1. bare Si0.5Ge0.5(100) slab with surface dimers buckled in a p(2 × 2) pattern, As atom (in AsH2; bonded to 2 H, and to Si of the surface) of reacted AsH3 (split into AsH2 (on Si) and H (on Si)), coverage 0.82 per nm²: r2SCAN+rVV10 (remark: one random arrangement of the alloy; other products may be lower) As-H bond distance 1.52 Å, d(As–Si_surf) 2.39 Å, height h above the top non-H atom of the adsorbate-free slab 1.7 Å
2. amorphous Al2O3 with 7.2 F per nm², As atom (bonded to 3 H, and to Al of the surface) of intact adsorbed AsH3, coverage 0.90 per nm²: r2SCAN+rVV10 (remark: one small patch, and a learned potential made the glass; the surface is metastable, as it has a lower form) As-H bond distance 1.50 Å, d(As–Al_surf) 2.66 Å, height h above the top non-H atom of the adsorbate-free slab 0.8 Å